compound; symmetry; case; functional; remark; result
Al2TaNbO8; #71; -; DFT (PBE); -; harmonic mean of the directional hole effective masses 1.703 mₑ
zinc orthostannate; #55; +0.5% biaxial strain parallel to (001); DFT (PBEsol); doubtful; harmonic mean of the directional hole effective masses 4.243 mₑ
ScGa2BN4; Pm; -; GLLB-SC; -; harmonic mean of the directional hole effective masses 0.507 mₑ
lithium tetrafluoroantimonate; #166; -; DFT (LDA); doubtful; harmonic mean of the directional hole effective masses 6.662 mₑ
CdZnW2O8; #3; -; DFT (PBE); doubtful; harmonic mean of the directional hole effective masses 1.106 mₑ
Cu8O3S; #111; -; DFT (PBEsol); -; harmonic mean of the directional hole effective masses 0.343 mₑ
fluorite MgF2; Fm-3m; -; DFT (PBE); -; harmonic mean of the directional hole effective masses 2.027 mₑ
ordered AlP0.75As0.25; #38; -; DFT (PBEsol); -; "harmonic mean of the directional hole effective masses 0.304 mₑ; G_Hill 44.13 GPa; Young's modulus E in the Hill approximation 112.5 GPa; isotropic Poisson ratio (VRH) 0.274; estimated Vickers hardness (empirical correlation) 6.664 GPa"
high quartz (silicon dioxide); -; -3.6% strain applied along the [1-100] axis; GLLB-SC; doubtful; harmonic mean of the directional hole effective masses 3.166 mₑ
GeO; Cmce; -; r²SCAN+rVV10; -; harmonic mean of the directional hole effective masses 0.965 mₑ
Li7NbO6; #146; -1% biaxial strain parallel to (0001); DFT (PBE); -; harmonic mean of the directional hole effective masses 1.201 mₑ
Sc3GaO6; #146; under 10 GPa pressure; DFT (PBEsol); -; harmonic mean of the directional hole effective masses 1.153 mₑ
Cd2SeS; Pmn21; +1.5% biaxial strain in the (001) plane; revPBE; -; "harmonic mean of the directional hole effective masses 0.248 mₑ; energy relative to the unstrained structure 1.506 meV per atom; ⟨σ∥⟩ (tension positive) 0.570 GPa"
Li8HfO6; #148; (0001) plane strained biaxially by +3.6%, remaining dimensions unchanged; DFT (r2SCAN); -; harmonic mean of the directional hole effective masses 1.327 mₑ
Cs2PbSnCl6; P4/mmm; +2.25% shear strain between [110] and [001]; DFT (PBE); -; "harmonic mean of the directional hole effective masses 0.162 mₑ; energy relative to the unstrained structure 0.313 meV per atom; shear stress 0.124 GPa"
Ag2In2SeS3; #5; -; DFT (r2SCAN); -; "harmonic mean of the directional hole effective masses 0.309 mₑ; G_Hill 14.53 GPa; Young's modulus E in the Hill approximation 40.11 GPa; isotropic Poisson ratio (VRH) 0.381; longitudinal sound velocity vl (polycrystalline) 3.859 km/s"
Li2CaGeO4; I-42m; -; DFT (PBE); doubtful; harmonic mean of the directional hole effective masses 2.888 mₑ
Cs2HgI4; P21; -; DFT (PBEsol); -; harmonic mean of the directional hole effective masses 0.611 mₑ
barium iodide; #62; -; DFT (PBE); doubtful; harmonic mean of the directional hole effective masses 0.726 mₑ
BAl3PSbAs2; Amm2; -; vdW-DF2; -; harmonic mean of the directional hole effective masses 0.228 mₑ
Pb2SnSe4; #40; -; AM05; -; harmonic mean of the directional hole effective masses 0.614 mₑ
ordered W0.5Mo0.5Se2; #187; (0001) plane strained biaxially by +2.4%, remaining dimensions unchanged; rev-vdW-DF2; -; "harmonic mean of the directional hole effective masses 0.847 mₑ; energy relative to the unstrained structure 15.81 meV per atom; ⟨σ∥⟩ (tension positive) 4.807 GPa"
HfZrSi2Se8; #21; -; DFT (r2SCAN); doubtful; harmonic mean of the directional hole effective masses 0.817 mₑ
Hf2ZrS2Se4; -; sheet, +0.75% uniaxial strain in its plane, at right angles to a shortest lattice vector; DFT (r2SCAN); -; "harmonic mean of the directional hole effective masses 0.230 mₑ; energy relative to the unstrained structure 0.526 meV per atom; σ2D (uniaxial, tensile positive) 0.546 N/m"
BiNbO4; Cmmm; -; DFT (PBE); -; harmonic mean of the directional hole effective masses 0.361 mₑ
m-hafnia; -; under +3.6% shear between [001] and [010]; optB88-vdW; doubtful; harmonic mean of the directional hole effective masses 2.272 mₑ
Cs2Zn3N2Te; #191; -; DFT (LDA); doubtful; harmonic mean of the directional hole effective masses 0.586 mₑ
Ge5Si; #44; +0.5% biaxial strain parallel to (001); DFT (PBEsol); doubtful: the gap is so narrow that the bands may be inverted; harmonic mean of the directional hole effective masses 0.055 mₑ
ordered Ga0.5Al0.5P; #26; +1.2% strain applied along the [001] axis; DFT (PBEsol); -; "harmonic mean of the directional hole effective masses 0.334 mₑ; energy relative to the unstrained structure 1.480 meV per atom; σ (uniaxial, tension positive) 1.944 GPa"
Sr3HfPb2O9; Cmmm; -; DFT (r2SCAN); doubtful; harmonic mean of the directional hole effective masses 1.308 mₑ
InAlO3; #155; -; DFT (PBE); doubtful; harmonic mean of the directional hole effective masses 1.869 mₑ
Li2SrGeS4; #121; -; PBE+D3; -; harmonic mean of the directional hole effective masses 0.804 mₑ